Calculated properties

NbCo2Ir in Fm-3m, on the lattice of NbCo2Al by r2SCAN meta-GGA -> mean nearest-neighbour distance 2.568 Å, mean bond length between the Ir site and its 8 nearest neighbours 2.568 Å
CoMnGe in Pnma, No. 62, strained +3.38% in shear between [100] and [001] by DFT (PBEsol) -> mean nearest-neighbour distance 2.372 Å, shortest Co–neighbor distance in the first coordination shell 2.299 Å, largest Co–ligand distance in the first coordination shell 2.346 Å
CaF2-type NiSi2, +1.5% (001) biaxial strain, out-of-plane dimension fixed by r2SCAN meta-GGA -> mean nearest-neighbour distance 2.355 Å, shortest Ni–neighbor distance in the first coordination shell 2.355 Å, largest Ni–ligand distance in the first coordination shell 2.355 Å
SnCo2Hf in Fm-3m, No. 225, keeping the TiCo2Sn lattice by DFT (PBEsol) -> mean nearest-neighbour distance 2.601 Å, mean bond length between the Hf site and its 8 nearest neighbours 2.601 Å
Ga2Nb5C3 in R-3m, No. 166, keeping the V5Ga2C3 lattice by r2SCAN meta-GGA -> mean nearest-neighbour distance 2.180 Å, average distance from the Nb site to its first coordination shell 2.086 Å
α-Si3N4 in P31c, No. 159, strained +1.8% in shear between [0001] and [11-20] by HSE06 hybrid DFT -> mean nearest-neighbour distance 1.724 Å, shortest Si–neighbor distance in the first coordination shell 1.713 Å, largest Si–ligand distance in the first coordination shell 1.750 Å
In3Zr2Sc in Cmmm, No. 65, -3.6% (010) biaxial strain, out-of-plane dimension fixed by r2SCAN meta-GGA -> mean nearest-neighbour distance 3.024 Å, shortest Sc–neighbor distance in the first coordination shell 3.024 Å, largest Sc–ligand distance in the first coordination shell 3.106 Å
CrRu2MgZn in Pmmn, +2.25% biaxial strain in the (100) plane, other dimensions held by r2SCAN meta-GGA -> mean nearest-neighbour distance 2.575 Å, shortest Cr–neighbor distance in the first coordination shell 2.490 Å, largest Cr–ligand distance in the first coordination shell 3.150 Å